initially clean Si(100)-p(2×2) buckled-dimer surface with F at a coverage of 13.5 × 10¹⁴ cm⁻², one impact of a neutral 25 eV Xe atom, incidence: normal, impact parameters: 0.72 Å (F, 1.0 Å above origin) and 1.81 Å (Si, 0.2 Å below origin), slab temperature: 0 K, depth origin: topmost host atom, positive downward by r²SCAN molecular dynamics (remark: one trajectory, not a mean) => projectile depth position (t = 1.3 fs) -4.50 Å, projectile depth position (t = 11.6 fs) -3.87 Å, projectile depth position (t = 22.4 fs) -3.22 Å, projectile depth position (t = 33.6 fs) -2.58 Å, projectile depth position (t = 38.6 fs) -2.33 Å, projectile depth position (t = 47.7 fs) -1.92 Å
indium gallium oxide (amorphous, 1 In per 5 Ga), O atom (bonded to 1 In and 2 Ga; 2.91 Å from the defect) at an O vacancy (charge +2; the missing O was bonded to 1 In and 2 Ga; nearest metals Ga at 2.1 Å, In at 2.3 Å, Ga at 3.1 Å, Ga at 3.5 Å and In at 3.6 Å) by r2SCAN (remark: such values missed their lab check; a learned potential made the glass) => C_Q (e²qQ/h) of ¹⁷O 4.43 MHz, ηQ 0.52
monoclinic ZrO₂ in P2₁/c, Sr-vacancy pair (Sr_Zr–V_O), charge +1, spin 1/2, on the O site with 3 Zr at a mean 2.09 Å, about C1 symmetry, nucleus: Sr with 7 O at 2.29 to 3.01 Å, part of the defect, 4.24 Å from the atom with the most spin by HSE06 (remark: this charge is never the stable one) => ⁸⁷Sr QCC (eQV_zz/h) 116 MHz, quadrupolar asymmetry parameter ηQ 0.51, ∫(ρ↑ − ρ↓) dV over the atom's Voronoi cell 0.004 electrons, s-orbital spin population in the atom's PAW sphere 0.001 electrons, p contribution to the site's PAW-sphere spin magnetisation 0.003 electrons, Nd↑ − Nd↓ in the atom's PAW sphere 0.002 electrons
the reactant complex of the gas-phase protolysis MoO2(acac)2 + (CH3)3CNH2 → MoO2((CH3)3CNH)(acac) + Hacac, singlet; Hacac: acetylacetone (enol), acac: acetylacetonate by PBE0-D3(BJ)//ωB97X-D3(BJ) (remark: not checked against measurements) => ΔH_298 with respect to the isolated reactants -32.7 kJ/mol
pristine Mo(110), O atom (bonded to C and Hf, and to Mo of the surface; one of 3 alike) of intact adsorbed Hf(OEt)4, at a coverage of 0.65/nm² by r²SCAN ΔSCF on r²SCAN+rVV10 geometries (remark: its lab check passed, but had no case like this) => EB(O 1s) (EF = 0, calibrated to one experimental line) 531.44 eV
otherwise clean Ge(001)-(2×1) surface, reaction PCl2* → PCl* + Cl* (decomposition of an adsorbed fragment; the group's Cl moves to a surface Ge atom that is two bonds from its site, and its P atom bonds to a surface Ge atom that is bonded to its site) at neighbouring atoms of two dimers in one row (Ge-PCl2 and Ge-Cl), A = 2.56 nm² per surface cell by transition-state theory on HSE06-D3(BJ)//r²SCAN+rVV10 (remark: r2SCAN+rVV10 missed its lab check on barriers; a spin crossing wasn't calculated) => log10 k (k in s⁻¹) at 300 °C 6.2, log10 k (k in s⁻¹) at 400 °C 7.2, log10 k (k in s⁻¹) at 500 °C 7.9
surface reaction PtCl₂(CO)₂* → PtCl(CO)₂* + Cl* over PtSi(011), Si-terminated, axes b < a < c, with a preadsorbed Pt density of 17.7 per nm², in-plane cell area 1.58 nm² by harmonic transition-state theory on r²SCAN+rVV10//rev-vdW-DF2 (remark: the same calculation in rev-vdW-DF2 missed its lab check on clean surfaces' barriers; the surface itself rearranges; may be too fast, as any rise to the separated fragments isn't counted) => base-10 logarithm of the reactive sticking coefficient at 300 °C 0.0
(112̄0) face of 4H-SiC, initially bare, after adsorbing 0.9 HCl per square nanometre, surface area of 1.07 nm² per cell by r²SCAN+rVV10 => back bonds broken per computational cell 0
amorphous indium gallium zinc oxide with an atomic ratio of In:Ga:Zn = 3:1:1, Zn atom (neighbours O at 1.94, 1.97, 2.05 and 2.49 Å; H at 1.73 Å; nearest metal Ga at 2.87 Å; 1.73 Å from the defect) at an O vacancy holding two H (charge 0; as two H on metals; the missing O was bonded to 2 In and 1 Ga; nearest metals In at 1.8 Å, Ga at 2.0 Å, In at 2.9 Å, Zn at 3.1 Å and In at 3.3 Å) by r2SCAN (remark: not checked against measurements; a learned potential made the glass; includes a lasting rearrangement of the glass; with the core hole its sign may differ) => initial-state Zn 1s core-level binding energy shift relative to the Zn average in the defect-free film 0.38 eV, initial-state Zn 1s core-level binding energy shift relative to the same atom in the defect-free structure 0.06 eV
amorphous indium gallium zinc oxide with an atomic ratio of In:Ga:Zn = 1:3:6, Ga atom (bonded to 4 O; 2.94 Å from the defect) at interstitial H (charge -1; as H on metal; nearest metals Zn at 1.6 Å, Zn at 1.8 Å, Zn at 2.6 Å, Ga at 2.9 Å and Ga at 3.4 Å) by LAK on r²SCAN geometries (remark: such values missed their lab check; a learned potential made the glass; usually not the lowest form at this charge; includes a lasting rearrangement of the glass; the sign means little, as η is near 1) => C_Q (e²qQ/h) of ⁷¹Ga 15.2 MHz
short-circuited TiN(111)/Al₀.₆₇Sc₀.₃₃N(0001)/TiN(111) capacitor with a wurtzite film and Ti-terminated electrodes, 8 cation planes thick, ordered alloy with zigzag chains of the rarer cation, rock-salt TiN strained to fit the film, abrupt single-domain model, polarized from bottom to top, with one added N atom in the layer of cation plane 5 from the bottom, one per 55 Å², neutral cell by r²SCAN+rVV10 (remark: not checked against measurements; the electrode is strained by up to 5.6%) => post-relaxation distance from the extra N to its nearest Sc 2.12 Å, distance from the added N to the nearest N (after relaxation) 1.48 Å, post-relaxation distance from the extra N to its nearest Al 1.84 Å
AlH(CH₃)F* fragmentation step giving AlHF* + CH₃* on a RuAl(110) slab with an Al/Ru mixed termination by r²SCAN+rVV10//rev-vdW-DF2 (remark: the same calculation in rev-vdW-DF2 missed its lab check; only an estimate, as no saddle converged; the slab's lower magnetic state isn't used) => barrier height from the adsorbed reactant to the transition state 0.04 eV, energy of the activated complex relative to the reactant in the gas phase -3.08 eV
fluorine transfer from adsorbed SiH₂F to the Si-terminated HfSi(210) surface (b < c < a setting) to form adsorbed SiH₂ by harmonic transition-state theory on r²SCAN+rVV10//rev-vdW-DF2 (remark: the same calculation in rev-vdW-DF2 missed its lab check on barriers) => log10 of the forward rate coefficient in s⁻¹ at 200 °C 8.7, log10 of the forward rate coefficient in s⁻¹ at 300 °C 9.5, log10 of the forward rate coefficient in s⁻¹ at 400 °C 10.0, log10(k_rev/s⁻¹) at 300 °C, per site at unit coverages 6.1
ferroelectric orthorhombic (Pca2_1) Hf₀.₅Zr₀.₅O₂(111) sandwiched between short-circuited Ir(111) electrodes, 6 cation planes thick, ordered alloy, fcc Ir strained to fit the film, abrupt single-domain model, polarization counted from cubic fluorite, with 1/2 N added for each outermost cation at its top interface, at the bottom electrode by PBEsol with a finer k-mesh on r²SCAN+rVV10 geometries (remark: the same calculation in r2SCAN+rVV10 missed its lab check; includes any change in the interface's bonding) => switching-induced shift of the electron injection barrier (P away from minus toward the electrode) -0.15 eV
amorphous In-Ga-Zn oxide (In:Ga:Zn = 1:4:1), O atom (bonded to 1 Ga and 2 Zn; 3.01 Å from the defect) at an O vacancy holding one H (charge -1; as H on metal; the missing O was bonded to 1 In and 2 Ga; nearest metals In at 1.7 Å, Ga at 1.9 Å, Ga at 1.9 Å, Ga at 3.2 Å and Ga at 3.6 Å) by HSE06 on r²SCAN geometries (remark: such values missed their lab check; a learned potential made the glass; metals trap two of the electrons, and in HSE06 such forms are almost never as stable as charge +1) => C_Q (e²qQ/h) of ¹⁷O 5.53 MHz
indium gallium oxide (amorphous, 1 In per 1 Ga), O atom (of a hydroxyl; neighbours In at 2.09 Å (which has 6 O), In at 2.23 Å (5 O); H at 0.980 Å; 0.98 Å from the defect) at interstitial H (charge -1; as a hydroxyl; nearest metals Ga at 2.4 Å, In at 2.5 Å, In at 2.6 Å, Ga at 2.6 Å and Ga at 2.8 Å) by LAK ΔSCF on r²SCAN geometries (remark: a learned potential made the glass; it may ionize in a larger cell; metals trap two of the electrons, and in HSE06 such forms are almost never as stable as charge +1; includes a lasting rearrangement of the glass; without the cell's charged background, about 0.2 eV higher per unit of positive charge) => O 1s binding energy relative to the average for oxygen in the defect-free film 0.25 eV
oxidative attack of aqueous H₂O₂, together with HCl, on the Si–Ge bond of the SiGe model cluster Si(GeH₃)₂(OH)-GeH₃, microsolvated by 3 additional waters, 1 M etchant with its components preassociated, oxidation via a stepwise route by r²SCAN-D4/SMD//B3LYP-D4 (remark: this method missed its lab check) => ΔG(separated reactants → reactant complex) at 25 °C 16.8 kJ/mol, free energy ΔG of the reaction intermediate referenced to infinitely separated reactants (adduct, 25 °C) 56.5 kJ/mol, ΔG of the product complex vs. separated reactants (25 °C) -438.5 kJ/mol
[Hg(C₂H₈N₂)(H₂O)₄]²⁺ + C₂H₈N₂ = [Hg(C₂H₈N₂)₂]²⁺ + 4 H₂O (aqueous), ligand, in any protonation state: ethylenediamine by r²SCAN-D4/SMD//B3LYP-D4 with 12 explicit outer waters (remark: the same calculation in ωB97M-V/SMD missed its lab check; the method's mean absolute error on like measurements is 2.9 log units; a structure keeps a stray imaginary mode) => log₁₀ K_bind (25 °C) 11.1
otherwise H-covered Ge(001) with a (2×1) reconstruction, reaction Cl* + H* → HCl(g) (recombinative desorption) at neighbouring atoms of two dimers in one row (Ge-Cl and Sn-H), A = 2.56 nm² per surface cell by r²SCAN+rVV10 (remark: not checked against measurements) => reaction energy including product desorption 1.94 eV
vacancy of Sn beside an adatom of H in free-standing monolayer 1T-SnS2 by dielectric-dependent range-separated hybrid r²SCAN (remark: a charge is only barely stable) => stable defect charge q (EF = midgap) 1 e, highest accessible stable charge state q 1 e, q_min (stable charge states) -2 e
(101)-oriented alpha-cristobalite SiO₂ with 4.9 Q3 Si-OH surface sites per nm², band of the B-O stretch of O bonded to B and Si (one mode per cell) at the reacting site after the step O-H* + BCl3 → O-BCl2* + HCl, in-plane cell area of 1.6 nm² by rev-vdW-DF2 (remark: the product may have lower forms) => average bond length for the stretching mode 1.342 Å
bare cubic TaN(100), distorted, C atom (in C2H6N; bonded to 3 H and N; one of 2 alike) of reacted Sn(NMe2)4 (split into C6H18N3Sn (on Ta) and C2H6N (on Ta)), coverage 0.65 per nm² by r²SCAN+rVV10 (remark: the thin slab distorts; the surface is metastable, as it has a lower form; other products may be lower) => minimum C–H bond length 1.09 Å, distance from C to its farthest bonded H neighbor 1.10 Å, bond length d(C-N) 1.45 Å, perpendicular height above the outermost heavy atom of the adsorbate-free substrate 2.4 Å
c-BN, Cr substituting for B (Cr_B), spin state with total moment 3 μB for defect charge 0 and 4 μB for defect charge -1 by DD-r²SCAN (remark: the carrier changes its orbital on the way; from an extrapolated curve; such barriers missed their lab check, and real ones can be far lower) => classical thermal barrier for electron capture from the 1D configuration-coordinate model, starting charge state 0 0.77 eV
Si(CH₂CH₂CF₃)(OH)₂-OSiH₃ + HF Si-O bond-cleavage step in water, on a cluster model of a low-κ film or silane monolayer, microsolvated by 3 extra waters, 1 mol/L etchant, associative route, not the most favorable path found by LC-ωPBE-D3(BJ)/SMD//B3LYP-D4 (remark: this method missed its lab check) => Gibbs free energy barrier at 25 °C (largest rise from the reactants or any preceding minimum) 70.9 kJ/mol